Simulation summary

## Sc4P2SbAsO16 (Immm)
PBEsol results
excess enthalpy over a mechanical mixture of Cmmm Sc2PSbO8 and Cmmm Sc2PAsO8: 2.821 meV per atom